Task: estimate the DFT (r2SCAN) result for Sr2ErReO6 (Fm-3m).
Answer: plasma frequency 2.05 eV, rms Fermi velocity 2.65 ×10⁵ m/s, resistivity times mean free path 32.3 ×10⁻¹⁶ Ω m² and spin polarisation of current 100 %

Task: estimate the r²SCAN+SOC result for C₃H₇ClFN (P2₁/c, monoclinic).
Answer: valence spin splitting 0.00 meV, valence spin splitting coefficient α 0.00 eV Å, conduction spin splitting 0.00 meV and conduction spin splitting coefficient α 0.00 eV Å

Q: What does DFT (r2SCAN) give for K3IO5 (P4/nmm)?
A: The mean Bader basin volume (K) is 19.6 Å³, the mean Bader basin volume (I) is 11.1 Å³ and the mean Bader basin volume (O) is 17.6 Å³.

Q: What does DFT (r2SCAN) give for the Y-Sc-Mg compound Y₃ScMg₄ (P4/mmm, tetragonal)?
A: The permittivity at 633 nm (ε1) is -2.6 and the permittivity at 633 nm (ε2) is 17.

Task: estimate the hybrid DFT (HSE06) result for the potassium sodium molybdenum bromide KNaMoBr₆ (P3̄1c, trigonal).
Answer: sizes of the largest moments within atomic spheres (Mo) 1.53 μB

Q: What does DFT (r2SCAN) give for the Y-Pd-Zn compound YPd₂Zn₄ (P4₂/mnm, tetragonal)?
A: The volume is 16.6 Å³ per atom.

Task: estimate the r²SCAN+rVV10 result for C₁₈H₁₆N₄O₂S (P1, triclinic).
Answer: hole mass (at 9° from a) 2.0 m_e and hole mass (at 7° from [011]) 6.0 m_e

Task: estimate the DFT (r2SCAN) result for the Cr-Ni-Cu compound CrNi₂Cu (P4/mmm, tetragonal).
Answer: net moment 0.00 μB per atom

Task: estimate the DFT (r2SCAN) result for β-NaBH₄ (P4₂/nmc, tetragonal).
Answer: elastic constant (C11) 44.2 GPa, elastic constant (C12) 7.7 GPa, elastic constant (C13) 12.0 GPa, elastic constant (C33) 49.1 GPa, elastic constant (C44) 9.9 GPa and elastic constant (C66) 8.9 GPa

Task: estimate the r²SCAN+U+rVV10 result for Cs2NiBr5 (I4mm).
Answer: mean Bader charge (Cs) 0.85 e, mean Bader charge (Ni) 0.94 e and mean Bader charge (Br) -0.53 e

Q: What does DFT (r2SCAN) give for the zirconium aluminum nitride Zr₃Al₂N (P4₁32, cubic)?
A: The electrons per atom (filled shells, Zr 4d) is 2.9, the band centre from the Fermi level (filled shells, Zr 4d) is -1.94 eV, the electrons per atom (filled shells, Al 3p) is 2.3, the band centre from the Fermi level (filled shells, Al 3p) is -2.64 eV, the electrons per atom (filled shells, N 2p) is 4.1 and the band centre from the Fermi level (filled shells, N 2p) is -4.20 eV.

Q: What does r²SCAN+rVV10 give for Ca2RhB (R3m)?
A: The electrons per atom (filled shells, Rh 4d) is 8.4, the band centre from the Fermi level (filled shells, Rh 4d) is -3.33 eV, the electrons per atom (filled shells, B 2p) is 2.6 and the band centre from the Fermi level (filled shells, B 2p) is -3.46 eV.

Q: What does DFT (r2SCAN) give for Rb₂Rh(NO₃)₅·H₂O (P1̄, triclinic)?
A: The nearest neighbours (H–O) is 0.98 Å, the nearest neighbours (N–O) is 1.22 Å, the nearest neighbours (Rh–O) is 2.01 Å and the nearest neighbours (Rb–O) is 2.86 Å.

Task: estimate the DFT (r2SCAN) result for La₂Pt₃GeSi₄ (P4̄m2, tetragonal).
Answer: resistivity times mean free path along worst axis 38.1 ×10⁻¹⁶ Ω m²

Q: What does DFT (r2SCAN) give for La12Fe6Sb (Im-3)?
A: The mean Bader charge (La) is 0.81 e, the mean Bader charge (Fe) is -1.25 e and the mean Bader charge (Sb) is -1.84 e.

Task: estimate the r²SCAN+rVV10 result for C₁₄H₁₈MgO (C2/c, monoclinic).
Answer: energy above hull 232 meV/atom, cohesive energy 4.66 eV/atom and density 1.32 g/cm³

Task: estimate the r²SCAN+rVV10 result for the scandium uranium telluride ScUTe₃ (Cmcm, orthorhombic).
Answer: mean Bader basin volume (Sc) 11.7 Å³, mean Bader basin volume (U) 23.7 Å³ and mean Bader basin volume (Te) 38.1 Å³

Task: estimate the DFT (r2SCAN) result for Ca4InSi (C2/c).
Answer: electrons per atom (filled shells, In 5s) 1.6, band centre from the Fermi level (filled shells, In 5s) -5.07 eV, electrons per atom (filled shells, In 5p) 3.8, band centre from the Fermi level (filled shells, In 5p) -0.86 eV, electrons per atom (filled shells, Si 3p) 4.0 and band centre from the Fermi level (filled shells, Si 3p) -1.67 eV

Task: estimate the r²SCAN+rVV10 result for the thallium calcium chloride Tl₅Ca₃Cl₁₂ (P6̄2m, hexagonal).
Answer: mean Bader charge (Tl) 0.81 e, mean Bader charge (Ca) 1.59 e and mean Bader charge (Cl) -0.74 e

Q: What does DFT (r2SCAN) give for the V-Ni-Ga compound V₂Ni₂Ga (Cmmm, orthorhombic)?
A: The elastic constant (C11) is 316 GPa, the elastic constant (C12) is 135 GPa, the elastic constant (C13) is 88.1 GPa, the elastic constant (C22) is 344 GPa, the elastic constant (C23) is 54.7 GPa and the elastic constant (C33) is 297 GPa.

Q: What does DFT (r2SCAN) give for Ti4GePN2 (P-6m2)?
A: The reflectance (450 nm) is 53 %, the reflectance (550 nm) is 55 %, the reflectance (633 nm) is 58 % and the reflectance (650 nm) is 58 %.

Q: What does r²SCAN shifted to the HSE06 gap give for SrZnAsF (P4/nmm)?
A: The refractive index at 589 nm (across c) is 3.05 and the refractive index at 589 nm (along c) is 2.66.

Q: What does DFT (r2SCAN) give for the Ta-Mo compound TaMo₂ (I4/mmm, tetragonal)?
A: The mean Bader basin volume (Ta) is 15.4 Å³ and the mean Bader basin volume (Mo) is 16.8 Å³.

Task: estimate the DFT (r2SCAN) result for the barium chromium oxide Ba₂CrO₅ (I4mm, tetragonal).
Answer: distance to the next valence band 0.54 eV

Task: estimate the r²SCAN+U result for the lithium chromium fluoride Li₅CrF₈ (Cmmm, orthorhombic).
Answer: energy above hull 41 meV/atom and density 2.90 g/cm³

Q: What does r²SCAN shifted to the HSE06 gap give for LaCuSnS3 (Cmcm)?
A: The refractive index at 589 nm (along a) is 3.56, the refractive index at 589 nm (along b) is 3.35 and the refractive index at 589 nm (along c) is 3.15.

Q: What does r²SCAN+rVV10 give for C₃H₁₀ClNO₃ (P2₁2₁2₁, orthorhombic)?
A: The mean Bader charge (C) is 0.66 e, the mean Bader charge (H) is 0.36 e, the mean Bader charge (O) is -1.23 e, the mean Bader charge (N) is -1.17 e and the mean Bader charge (Cl) is -0.75 e.

Task: estimate the DFT (r2SCAN) result for Y₃Rh₂B₂N₃ (I4/mmm, tetragonal).
Answer: electrons per atom (filled shells, N 2p) 4.1 and band centre from the Fermi level (filled shells, N 2p) -3.94 eV

Task: estimate the DFT (r2SCAN) result for Nb₃SiC (Cmcm, orthorhombic) (remark: metallic, and in good metals electrons carry most of the heat).
Answer: electronic thermal conductivity by Wiedemann Franz at 300 K 19 W/(m K), bulk over shear modulus 1.86, longitudinal sound speed 7.34 km/s, transverse sound speed 4.11 km/s, mean sound speed 4.58 km/s, Debye temperature 560 K and minimum lattice thermal conductivity 1.5 W/(m K)

Task: estimate the DFT (r2SCAN) result for the Y-Au-Zn compound Y₂Au₂Zn₃ (C2/m, monoclinic).
Answer: mean Bader charge (Y) 1.72 e, mean Bader charge (Au) -1.52 e and mean Bader charge (Zn) -0.13 e

Task: estimate the DFT (r2SCAN) result for the Sc-Ru-Pt compound Sc₅RuPt₄ (P4/mmm, tetragonal).
Answer: states at Fermi level with spin-orbit coupling 0.48 per eV per atom and cohesive energy with spin-orbit coupling 5.84 eV/atom

Task: estimate the DFT (r2SCAN) result for the Ti-Fe-Ag compound Ti₈FeAg₃ (P4/mmm, tetragonal).
Answer: electrons outside the atoms per formula unit 0.63